First-principles data

Crystal  System  Theory  Remark  Energy of the heaped or upright form less the flat-lying form [eV]
2-atom Ir cluster on α-cristobalite SiO2(101) at 4.9 Cl nm⁻²  without surface reaction  HSE06+D3(BJ)//r2SCAN+rVV10  the same calculation in r2SCAN+rVV10 missed its lab check; an atom lies within the surface; rests on an intact structure that is metastable against reacting with the surface  0.52
a 6-atom Ru cluster on bare TiN(111), ending in Ti  unreacted with the surface  RPBE  the same calculation in r2SCAN+rVV10 missed its lab check; a much lower form may have been missed; a larger cell may hold a lower, longer shape; the slab's magnetism may be an artefact; the heaped form may be barely stable, or a saddle  4.76